1. monoclinic Sc6Cu2O (P2_1/c, monoclinic): r²SCAN quadrupole coupling size (O) 0.148 MHz, highest NQR line (O) 0.041 MHz
2. orthorhombic Hf3Ir2Zn (Cmmm, orthorhombic): r²SCAN shear modulus 61.0 GPa, Young's modulus 165 GPa, Poisson ratio 0.35, density 15.6 g/cm³, hydrostatic bulk modulus 182 GPa, universal anisotropy index 0.36
3. orthorhombic Li3Sr2NbN4 (Pnnm, orthorhombic): r²SCAN energy above hull 0.0 meV/atom, cohesive energy 4.43 eV/atom, density 4.22 g/cm³
4. monoclinic Tm2CoGe2 (C2/m, monoclinic): r²SCAN mean Bader charge (Tm) 1.53 e, mean Bader charge (Co) -0.74 e, mean Bader charge (Ge) -1.16 e